Computed values

(11-20) Ba2 C1 Li2 S1 surface (space group P-6m2), 8.3 Å slab
functional: DFT (LDA)
conduction band minimum below the vacuum level: 2.27 eV

Mo1 S1 Se1, neutral Se-on-S antisite in a sheet, 36-atom supercell
functional: PW91
remark: doubtful
conduction band minimum below the vacuum level: 3.77 eV

(1 1 0) B1 LiCl surface, 3.6 Å slab
functional: PBE+D3
conduction band minimum below the vacuum level: 1.84 eV

(1 0 0) Mg2 N4 Si1 Sn1 surface (space group I-4), 4.7 Å slab
functional: DFT-PBE
conduction band minimum below the vacuum level: 3.34 eV

(1 1 0) Gd1 N1 surface (space group Fm-3m), 7.0 Å slab
functional: DFT-PBEsol
conduction band minimum below the vacuum level: 1.93 eV

ordered Hf$_{0.5}$Zr$_{0.5}$Se$_{2}$ (space group P2/c), two-dimensional crystal, 2-layer
functional: rSCAN
conduction band minimum below the vacuum level: 5.16 eV

(1 1 0) chalcopyrite CdGeAs$_{2}$ surface (space group I-42d), 4.2 Å slab
functional: DFT-PBEsol
conduction band minimum below the vacuum level: 4.38 eV

(1 0 0) Pb2 Se1 Sn1 Te2 surface (space group Imm2), 4.4 Å slab
functional: DFT-PBEsol
conduction band minimum below the vacuum level: 3.62 eV

(10-10) wurtzite HgS surface, 14.4 Å slab
functional: DFT-r2SCAN
conduction band minimum below the vacuum level: 5.20 eV

Ge1 Se6 Sn2 (space group P-31m), two-dimensional crystal, 2-layer
functional: r2SCAN+rVV10
conduction band minimum below the vacuum level: 5.49 eV

Bi1 S3 Sb1 (space group R3m), two-dimensional crystal, 3-layer
functional: PBE+D3(BJ)
remark: doubtful
conduction band minimum below the vacuum level: 5.18 eV

corundum-type In2O3 (space group R-3c), (0001) surface, 4.8 Å film
functional: DFT-PBEsol
conduction band minimum below the vacuum level: 4.45 eV
measured: In2O3 (Ia-3): electron affinity 4.5 eV